Calculated properties

Crystal, Functional, Remark, Segregation energy referenced to the solute's lowest-energy site in bulk Ru (negative values favor segregation) [eV]
boundary diffusion of O in hcp Ru along the (11-23)[1-100] symmetric tilt boundary, r2SCAN meta-GGA, this method missed its lab check, -1.72